DFT results

crystal  case  theory  calculated widest gap in the density of states around EF [eV]  calculated electronic gap between occupied and empty levels [eV]  measured
monoclinic yttrium niobate  -  evGW@r²SCAN  5.954  5.954  optical gap = 4.3 eV (luminescence excitation spectrum)
half-Heusler LiAlSi  Ge_{Si}, 1/16 substitution  HSEsol  0.381  0.381  -